With DFT-LDA, we obtain for C₄H₃F₂N in Pbca, #61 (under 1 GPa) a calculated bandgap of 3.08 eV. Calculations on Cd₂SnGeP₄ in P1, #1 with HSE06 hybrid DFT yield a calculated bandgap of 0.26 eV. Calculations on MgZn₅O₆ in C222, #21 ((010) plane strained biaxially by -0.8%) with HSE06+D3(BJ) yield a calculated bandgap of 2.79 eV. Calculations on Ru₂Rh₃Ag₃ in Pmm2, #25 with HSE06 hybrid DFT yield a calculated bandgap of 0.00 eV. Calculations on Pb2MgZn3S6 in Pm (on the lattice of Cd2MgZn3S6) with vdW-DF-C09 yield a calculated bandgap of 1.25 eV. With DFT (PBEsol), we obtain for Na₂CoS₂ in Ibam, #72 a calculated bandgap of 0.00 eV. With SCAN, we obtain for LaCu₂Ga₂ in P4/nmm, #129 a calculated bandgap of 0.00 eV. Calculations on Mn₅FePt₂Ni₈ in P1̄, #2 ((001) plane strained biaxially by -3%) with HSEsol yield a calculated bandgap of 0.00 eV. Calculations on C₁₂H₁₁Cl₃CoN₆ in P1̄, #2 with SCAN0 yield a calculated bandgap of 4.77 eV. Calculations on Hf₄C₃O in R3̄m, #166 with r2SCAN meta-GGA yield a calculated bandgap of 0.00 eV. With DFT (PBEsol), we obtain for NbFeNi in Pma2 a calculated bandgap of 0.00 eV. With HSE06@PBE, we obtain for TaSb2BiO10 in Cm (at 8 GPa) a calculated bandgap of 2.26 eV.